Computed values

According to r²SCAN, NiIn4C2 (space group P-3) has an enthalpy of formation of -0.05 eV per atom. According to r²SCAN, InZn2Zr2 (space group Cmmm) (spin-unpolarized) has an enthalpy of formation of -0.41 eV per atom. According to r²SCAN, Be17Cr2 (space group R-3m) has an enthalpy of formation of -0.07 eV per atom. At the r2SCAN+rVV10 level, Cr2SiBi (space group P4/nmm) shows an enthalpy of formation of 0.09 eV per atom. At the r2SCAN+U level, Cr2Si5O12 (space group P-1) shows an enthalpy of formation of -2.77 eV per atom. According to r2SCAN+rVV10, YSbSe4 (space group Pnma) has an enthalpy of formation of -1.01 eV per atom. According to r²SCAN, Al4FeMn3 (space group P4/mmm) has an enthalpy of formation of -0.29 eV per atom. According to r2SCAN+rVV10, Sn2GeAs4 (space group P-42m) has an enthalpy of formation of -0.04 eV per atom.